First-principles data

Crystal	Space group	Functional	min. optical phonon freq. at Γ (imag. as negative) [cm⁻¹]
Mo6NiTa2	C2/m, #12	EAM (force field)	113.5